| crystal | space group | case | method | remark | result | lab value |
|---|---|---|---|---|---|---|
| PrCoMnSi2(100) | I-4m2, #119 | 4.0 Å thin film | DFT (PBEsol) | - | net magnetization 1.12 μB/atom | - |
| InGa2Al2Sb5(11-20) | R3m, #160 | 8.8 Å thin film | DFT (PBEsol) | - | calculated lowest direct band-gap energy E_dir 1.031 eV | - |
| Si4Ge3C | P-43m, #215 | - | PET-OMat-S (machine-learned potential) | - | arithmetic mean of the Voigt and Reuss shear moduli 50.50 GPa; E_Hill 127.9 GPa; mixing enthalpy with respect to F-43m SiGe and F-43m SiC 251.9 meV atom⁻¹; polycrystalline Poisson's ratio ν (Hill average) 0.266; theoretical Vickers hardness (Hv, empirical model) 7.626 GPa; vL (polycrystal) 6.412 km s⁻¹ | - |
| SiZrO4 | I-4m2, #119 | Ta substituting for Zr, biaxially strained by -3.6% in the ordered crystal's own (001) plane, 1 out of 5 | DFT (PBE) | - | calculated width of the largest electronic gap close to EF 3.011 eV; calculated ε(lowest unoccupied) − ε(highest occupied) 0.000 eV | undoped SiZrO4 (body-centred tetragonal, I41/amd): band gap = 6.5 eV (approximate experimental value) |
| CdHgZnTe3 | Cm, #8 | - | MACE-MPA-0 (machine-learned potential) | - | K0 37 GPa | - |
| diiron boride | I4/mcm, #140 | neutral B-on-Fe antisite defect, supercell of 24 atoms | DFT (PBEsol) | - | DOS near EF (about ±0.4 eV) 0.872 states/eV per atom; spin polarisation near the Fermi level -9.38 %; net magnetic moment of the simulation cell (spin only) 22.73 Bohr magnetons; max. atomic spin moment ms 1.672 Bohr magnetons | - |
| ordered TlCl0.5Br0.5 | R-3m, #166 | - | vdW-DF-C09 | - | V/N 33.8 Å³ per atom | - |
| MgCdSSe | P3m1, #156 | - | DFT (PBEsol) | - | length of lattice vector a 4.170 Å; unit-cell parameter c 6.733 Å | - |
| AlPb2NbO6 | Pmm2, #25 | N substituting for O (site 4 of 5), 8.33% N substitution | DFT (PBEsol) | - | net magnetic moment of the simulation cell (spin only) 0.998 Bohr magnetons; max. atomic spin moment ms 0.732 Bohr magnetons | - |
| InGaS2 | R3m | - | rev-vdW-DF2 | without LO-TO splitting | top zone-centre optical mode 318 cm⁻¹ | - |
| ordered Sn2.5Ge2.5H2 | - | isolated sheet, H → Cl in the outermost H layer | DFT (PBE) | - | avg. NN distance rNN 2.439 Å; thickness t measured between outermost atomic centres 13.04 Å; substituent–host nearest-neighbor distance in the film 2.179 Å | - |
| LuIn3Al4O12 | R3, #146 | - | SevenNet-l3i5 (machine-learned potential) | - | vt (polycrystal) 3.758 km s⁻¹; Debye temperature from elastic constants 568.0 K | - |
| wurtzite zinc selenide | P6_3mc, #186 | - | r2SCAN meta-GGA | - | calculated Eg 1.92 eV | band gap = 2.8 eV (wurtzite, 0 K, direct) |
| marcasite-type RuAs2 | Pnnm | (010) surface, 15.4 Å film | DFT (PBE) | - | electron affinity 4.77 eV | - |
| NbSnS4 | P2/m, #10 | neutral Sn-on-S antisite defect (next to 2 Nb and 1 Sn), 24-atom supercell, elemental reference states | PBE+D3(BJ) | - | defect formation enthalpy ΔHf 0.62 eV | - |
| Ni6GaSi | P4/mmm, #123 | - | DFT-LDA | doubtful | DOS near EF (about ±0.4 eV) 0.717 states/eV per atom | - |
| Cd2PCl | P3m1 | (11-20) surface, 6.4 Å film | HSE03 | - | electron affinity 3.96 eV | - |
| AlB2N3 | I-4m2 | (100) surface, 6.8 Å film | DFT (PBEsol) | - | electron affinity 4.01 eV | - |
| tantalum diselenide | - | isolated sheet | DFT (PBEsol) | doubtful | DOS near EF (about ±0.4 eV) 0.645 states/eV per atom | - |
| B1 aluminum nitride(110) | - | 12.9 Å thin film | PBE0@PBE | - | ionization potential 5.89 eV | AlN (P63mc): ionisation energy = 9.5 eV (air-exposed epitaxial film, unchanged after sputter and anneal, synchrotron ARUPS) |
| ordered Ga0.75Al0.25N | Pm, #6 | C substituting for N (site 1 of 4), 12.5% C substitution | DFT (PBEsol) | doubtful: the moment doesn't fit the electron count, so bands are partly filled on this k-mesh | net magnetic moment of the simulation cell (spin only) 0.544 Bohr magnetons; max. atomic spin moment ms 0.148 Bohr magnetons | - |
| RuPd2NiGe2 | P-4m2, #115 | neutral Ge monovacancy, 24-atom supercell, elemental reference states | SevenNet-0 (machine-learned potential) | - | defect formation enthalpy ΔHf 2.51 eV | - |
| TiZrCN | P4/mmm | (110) surface, 6.7 Å film | r2SCAN meta-GGA | - | avg. NN distance rNN 2.157 Å; slab thickness d between the centres of the outermost atoms 4.632 Å; smallest interatomic separation 2.033 Å | - |
| ordered PtGe0.5Si0.5 | - | thin (100)-oriented layer, ~8 Å thick ({110} of the parent tetragonal lattice) | DFT-LDA | - | DOS near EF (about ±0.2 eV) 0.293 states/eV per atom | - |
| BaSrZr2O6 | I-42m, #121 | N substituting for O (site 1 of 2), 16.7% N substitution | DFT (PBE) | - | net magnetic moment of the simulation cell (spin only) 1 Bohr magnetons; max. atomic spin moment ms 0.510 Bohr magnetons | - |
| ordered Sc0.75In0.25N(11-20) | R-3m, #166 | 6.5 Å thin film | DFT-LDA | - | electron affinity 3.25 eV | - |
| Ge2CO2 | I-4m2, #119 | isolated sheet, 5-layer | PBE0@PBE | - | electron affinity 5.10 eV | - |
| AgAl3 | P4/mmm, #123 | Si substituting for Al (next to 4 Ag and 8 Al), biaxial ε∥ = -1% on (001), 4.17% Si | DFT-LDA | - | DOS near EF (about ±0.4 eV) 0.313 states/eV per atom | - |
| Cd2SSe | P3m1 | As substituting for Se, 1 in 9 | DFT (PBE) | doubtful: the moment doesn't fit the electron count, so bands are partly filled on this k-mesh | net magnetic moment of the simulation cell (spin only) 0.515 Bohr magnetons; max. atomic spin moment ms 0.247 Bohr magnetons | - |
| CuGaW2O8 | P2, #3 | - | PBEsol0 | - | calculated width of the largest electronic gap close to EF 2.178 eV; calculated ε(lowest unoccupied) − ε(highest occupied) 2.178 eV | - |
| Ga2Al2PAs3 | P1 | neutral Al vacancy (next to 4 As), 32-atom cell | DFT (PBEsol) | - | average outward breathing displacement of the defect's nearest neighbours -0.303 Å; largest displacement of a host atom 0.322 Å | - |
| RbAgHfTe3(001) | P2_1/m, #11 | 10.0 Å thin film | PW91 | - | ionization potential 5.05 eV | - |